Formula, System, Theory, Remark, "ΔE(∞), reactants and products each at infinite separation [eV]"
Ge_2O≡Ge dangling bond near the Ge(001)/SiO2 interface, "0.6 Å into the Ge from interface 1, total charge 0, reaction: Ge• + H2 → Ge-H + H", r2SCAN, one path at one site in one model; not checked against measurements, 1.51
Si dangling bond back-bonded to three O atoms near the interface of SiO2 on Si0.75Ge0.25(001) strained to Si, "3.6 Å into the amorphous SiO2 from interface 2, total charge 0, reaction: Si• + HCl → Si-Cl + H", r2SCAN, one path at one site in one model; an end point may not be fully relaxed; not checked against measurements, -0.43
SiO2 on (001) silicon (model 2), "Si dangling bond (backed by three Si, a model of the Pb1 centre) near the interface, 1.1 Å into the Si from interface 2, total charge 0, reaction: Si• + H2 → Si-H + H", r2SCAN+rVV10, one path at one site in one model; the same calculation in HSE06 missed its lab check, 1.32
dangling-bond center P2O≡In• near the interface between Al2O3 and an In-terminated InP(001) substrate, "0.5 Å into the InP from interface 1, the upper cation-terminated (001) face of InP against Al2O3, total charge 0, reaction: In• + HCl → In-Cl + H", r2SCAN, one path at one site in one model; not checked against measurements, 0.56
"dangling bond on an As atom back-bonded to one As, one Ga and one In, near the interface between Al2O3 and In0.5Ga0.5As(001) terminated by As", "1.4 Å into the In0.5Ga0.5As from interface 2, the lower As-terminated (001) face of In0.5Ga0.5As against Al2O3, total charge 0, reaction: As• + HCl → As-Cl + H", LC-ωPBE, one path at one site in one model; the dangling bond's spin starts on another atom; not checked against measurements, 1.94
near-interface Ge dangling-bond defect backed by one Ge and two Si at SiO2 on relaxed Si0.5Ge0.5(001), "0.9 Å into the Si0.5Ge0.5 from interface 1, total charge 0, reaction: Ge• + HCl → Ge-Cl + H", RPBE, one path at one site in one model; an end point may not be fully relaxed; not checked against measurements, 1.73
near-interface Si dangling bond with one Ge and two Si back-bonds under HfO2/SiO2 on Si-strained Si0.75Ge0.25(001), "0.4 Å into the Si0.75Ge0.25 from interface 1, the upper (001) face of Si0.75Ge0.25 against SiO2, total charge 0, reaction: Si• + HCl → Si-Cl + H", r2SCAN+rVV10, one path at one site in one model; an end point may not be fully relaxed; not checked against measurements, 0.25
undercoordinated Si atom with three C neighbours near the interface of 4H-SiC/SiO2 on the polar faces of the 4H-SiC, "0.8 Å into the 4H-SiC from interface 1, the Si face, (0001), of 4H-SiC against SiO2, total charge 0, reaction: Si• + HCl → Si-Cl + H", RPBE, one path at one site in one model; not checked against measurements, 2.36
Si dangling bond with three Si back-bonds in the near-interface region of Si(001) covered by HfO2, "0.7 Å into the Si from interface 2, the lower (001) face of Si against HfO2, total charge 0, reaction: Si• + H2 → Si-H + H", LC-ωPBE, one path at one site in one model; the bonds that change differ from those named; the same calculation in HSE06 missed its lab check, 0.94
an N dangling bond (backed by three Ga) near the interface of Si3N4 on the polar faces of GaN, "0.9 Å into the GaN from interface 2, the N face, (000-1), of GaN against Si3N4, total charge 0, reaction: N• + H2 → N-H + H", HISS, one path at one site in one model; an end point may not be fully relaxed; not checked against measurements, -0.41
dangling-bond center As2O≡In• near the interface between HfO2 and an In-terminated InAs(001) substrate, "0.3 Å into the InAs from interface 1, the upper cation-terminated (001) face of InAs against HfO2, total charge 0, reaction: In• + HCl → In-Cl + H", HISS, one path at one site in one model; an end point may not be fully relaxed; not checked against measurements, 1.00
"dangling bond on an N atom bonded to two Si, near Si3N4/polar-Al0.25Ga0.75N interfaces", "5.5 Å into the amorphous Si3N4 from interface 1, the metal face, (0001), of Al0.25Ga0.75N against Si3N4, total charge 0, reaction: N• + H2 → N-H + H", r2SCAN+rVV10, one path at one site in one model; not checked against measurements, -0.01
Ge dangling bond with three Ge back-bonds in the near-interface region of Ge(001) covered by HfO2, "0.7 Å into the Ge from interface 2, the lower (001) face of Ge against HfO2, total charge 0, reaction: Ge• + HCl → Ge-Cl + H", LC-ωPBE, one path at one site in one model; an end point may not be fully relaxed; not checked against measurements, 0.64
Ge_2O≡Ge dangling bond near the Ge(001)/Al2O3 interface, "0.9 Å into the Ge from interface 1, the upper (001) face of Ge against Al2O3, total charge 0, reaction: Ge• + H2 → Ge-H + H", r2SCAN+rVV10, one path at one site in one model; not checked against measurements, 1.51